We ran DFT-HSE06 on the neutral H interstitial (Hᵢ) in AlFe₃Y₂ in P6₃/mmc (supercell size: 36 atoms, reference: pure elements) (remark: doubtful: it includes the strain energy of another functional's geometry) and found that its defect formation enthalpy ΔH_f is -0.51 eV. When a neutral Nb-on-Hf antisite (Nb_Hf) (site 1 of 3) in NbTa₃Hf₃C₇ in P1 (supercell size: 28 atoms, reference: pure elements) is calculated with r2SCAN+D3(BJ), the defect formation enthalpy ΔH_f is 1.06 eV. We ran PET-MAD-S 1.6 (machine-learned potential) on a neutral Mo-on-Ta antisite (next to 2 Mo, 2 Ta and 4 W) in Ta3W3Mo2 in Amm2 (32-atom cell, from the pure elements) and found that its defect formation enthalpy ΔH_f is 0.05 eV. We ran DFT-HSE06 on the neutral N interstitial (Nᵢ) in AuPt in P4/nmm (36-atom supercell, Pt-rich conditions) (remark: doubtful: it includes the strain energy of another functional's geometry) and found that its defect formation enthalpy ΔH_f is 2.99 eV. We ran DFT-r2SCAN on the neutral Li interstitial (Liᵢ) in RbO₈ in P4/mmm (36-atom supercell, Rb-rich conditions) (remark: doubtful: it includes the strain energy of another functional's geometry) and found that its defect formation enthalpy ΔH_f is -2.06 eV. When the neutral Li interstitial (Liᵢ) in Sn₃PbBa₄O₁₂ in Im-3m (supercell size: 40 atoms, reference: pure elements) is calculated with DFT-HSE06 (remark: doubtful: it includes the strain energy of another functional's geometry), the defect formation enthalpy ΔH_f is -0.07 eV. We ran DFT (LDA) on a neutral C vacancy (site 4 of 4) in Sn2Si5C4Ge3 in P1 (28-atom cell, from the pure elements) (remark: doubtful: it includes the strain energy of another functional's geometry) and found that its defect formation enthalpy ΔH_f is -0.53 eV. When a neutral Pt vacancy (site 4 of 4) in Pt9AgCu2 in P4/mmm (48-atom cell, from the pure elements) is calculated with DFT-r2SCAN, the defect formation enthalpy ΔH_f is 1.24 eV. When a neutral Fe vacancy (site 4 of 4) in Fe15Si in Pm-3m (32-atom cell, Fe-rich) is calculated with DFT-r2SCAN, the defect formation enthalpy ΔH_f is 2.01 eV. We ran DFT-PBEsol on a neutral Ti vacancy in Ti2PdSi2 in P4/mbm (30-atom cell, from the pure elements) and found that its defect formation enthalpy ΔH_f is 2.82 eV. When a neutral Ni-on-Si antisite in Ni6SiS2 in I4mm (36-atom cell, from the pure elements) is calculated with r2SCAN+rVV10 (remark: doubtful: it includes the strain energy of another functional's geometry), the defect formation enthalpy ΔH_f is 2.13 eV. When a neutral Rh vacancy in Zr3Fe2Rh in P4/mmm (24-atom cell, from the pure elements) is calculated with DFT-HSE06 (remark: doubtful: it includes the strain energy of another functional's geometry), the defect formation enthalpy ΔH_f is 2.73 eV. We ran MACE-MPA-0 (machine-learned potential) on a neutral vacancy on the Mg sublattice (V_Mg) (next to 1 Ir, 3 Mg and 3 Pd) in Pd₂IrMg₆ in P-3m1 (supercell size: 36 atoms, reference: pure elements) and found that its defect formation enthalpy ΔH_f is 0.66 eV. We ran SevenNet-0 (machine-learned potential) on a neutral La vacancy (20-fold site) in La3Pt7Ag2 in C2/m (36-atom cell, from the pure elements) and found that its defect formation enthalpy ΔH_f is 2.79 eV. We ran SevenNet-l3i5 (machine-learned potential) on a neutral Ni vacancy (next to 4 Co, 6 Fe and 2 Ni) in Fe4Co3Ni3 in Pm (40-atom cell, from the pure elements) and found that its defect formation enthalpy ΔH_f is 1.04 eV. We ran PET-OMat-S (machine-learned potential) on a neutral Nb-on-Ta antisite (Nb_Ta) in NbTaSr₂O₆ in P4/mmm (supercell size: 40 atoms, reference: pure elements) and found that its defect formation enthalpy ΔH_f is 0.54 eV. When a neutral Y-on-Rh antisite in Y5Rh2Pt in Fmmm (32-atom cell, from the pure elements) is calculated with DFT-PBEsol, the defect formation enthalpy ΔH_f is 3.94 eV. We ran DFT-PBEsol on the neutral B interstitial (Bᵢ) in AuPd₂ in I4/mmm (27-atom supercell, Pd-rich conditions) (remark: doubtful) and found that its defect formation enthalpy ΔH_f is -0.90 eV. We ran DFT-r2SCAN on a neutral Sr vacancy in SrCu4As2 in P42/mnm (28-atom cell, from the pure elements) and found that its defect formation enthalpy ΔH_f is 3.43 eV. We ran r2SCAN+rVV10 on a neutral vacancy on the Bi sublattice (V_Bi) (site 2 of 2) in SnGeBi₂Te₅ in R3m (supercell size: 36 atoms, reference: pure elements) and found that its defect formation enthalpy ΔH_f is 1.63 eV. When a neutral P-on-As antisite (P_As) in Au₂Sr₂PAs in P-6m2 (supercell size: 24 atoms, reference: pure elements) is calculated with DFT-HSE06 (remark: doubtful: it includes the strain energy of another functional's geometry), the defect formation enthalpy ΔH_f is 0.04 eV. When a neutral vacancy on the Ga sublattice (V_Ga) in AlGaBAs₃ in Imm2 (supercell size: 54 atoms, reference: pure elements) is calculated with MACE-MPA-0 (machine-learned potential), the defect formation enthalpy ΔH_f is 1.55 eV. We ran PET-OMat-S (machine-learned potential) on a neutral Ir vacancy in IrBiTe in P213 (48-atom cell, from the pure elements) and found that its defect formation enthalpy ΔH_f is 1.38 eV. We ran MS2 on a neutral Te-on-Cd antisite (Te_Cd) (site 4 of 6) in Cd₂STe in P3m1 (supercell size: 36 atoms, reference: pure elements) (remark: doubtful: it includes the strain energy of another functional's geometry) and found that its defect formation enthalpy ΔH_f is 2.04 eV. We ran AM05 on the neutral H interstitial (Hᵢ) in TiHfGe₂O₈ in P2 (supercell size: 24 atoms, reference: pure elements) (remark: doubtful: it includes the strain energy of another functional's geometry) and found that its defect formation enthalpy ΔH_f is 0.83 eV. When a neutral vacancy on the Ir sublattice (V_Ir) in Co₄IrZr in F-43m (supercell size: 24 atoms, reference: pure elements) is calculated with DFT-HSE06 (remark: doubtful: it includes the strain energy of another functional's geometry), the defect formation enthalpy ΔH_f is 1.86 eV. When a neutral Mo-on-W antisite (Mo_W) (next to 3 As and 4 P) in Mo₂W₂P₅As₃ in Cm (supercell size: 36 atoms, reference: pure elements) is calculated with DFT-PBEsol, the defect formation enthalpy ΔH_f is -0.53 eV. When a neutral As-on-Ga antisite (site 2 of 3) in In5Ga3As5Sb3 in Cm (48-atom cell, from the pure elements) is calculated with DFT-HSE06, the defect formation enthalpy ΔH_f is 1.58 eV. We ran DFT-HSE06 on a neutral vacancy on the B sublattice (V_B) in GaCrB₂O₆ in R-3 (supercell size: 40 atoms, reference: pure elements) (remark: doubtful: it includes the strain energy of another functional's geometry) and found that its defect formation enthalpy ΔH_f is 9.81 eV. When the neutral O interstitial (Oᵢ) in Zr₂MgN in R3m (supercell size: 28 atoms, reference: pure elements) is calculated with DFT-r2SCAN, the defect formation enthalpy ΔH_f is -4.83 eV. When the neutral Kr interstitial (Krᵢ) in Au₅Ba₂As₃ in P-4m2 (supercell size: 30 atoms, reference: pure elements) is calculated with r2SCAN-L (remark: doubtful: it includes the strain energy of another functional's geometry), the defect formation enthalpy ΔH_f is 3.33 eV. When a neutral vacancy on the Ga sublattice (V_Ga) (site 1 of 8) in Ga₈P₅As₃ in P1 (supercell size: 32 atoms, reference: pure elements) is calculated with DFT-HSE06 (remark: doubtful: it includes the strain energy of another functional's geometry), the defect formation enthalpy ΔH_f is 5.33 eV.